low-density amorphous structure of InGaZnO<sub>4</sub> at 5.24 grams per cubic centimetre, O atom (of those within 4 Å) whose 1s level changes most at an O vacancy (charge 0) | r2SCAN with half a core hole (remark: such values missed their lab check; a learned potential made the glass; some sites include a lasting rearrangement of the glass) | intensity-weighted mean energy of O K-edge absorption in the 528–548 eV range, averaged over 17 sites, with spectra broadened by 1 eV and calibrated to the measured peak of ZnO: 538.79 eV | lowest O K-edge XAS centroid among 17 sites (528–548 eV window, 1 eV broadening, aligned to the experimental peak of ZnO): 538.26 eV | centroid energy E<sub>c</sub> of the O K-edge X-ray absorption spectrum (integration window 528–548 eV, 1 eV broadening, measured ZnO peak as energy calibrant, largest value for 17 sites): 539.15 eV | 1σ spread of the O K-edge absorption centroid over 17 sites: 0.28 eV | O K-edge XAS centroid (528–548 eV, 1 eV broadening, calibrated to the measured ZnO peak), averaged over the 4 sites bonded to 1 In and 2 Ga: 538.90 eV | spectral center of mass of the oxygen K-edge XAS within 528–548 eV, after 1 eV broadening and alignment to the measured ZnO peak, mean over the 3 oxygen sites whose bonded neighbors are 1 indium, 1 gallium and 1 zinc: 538.70 eV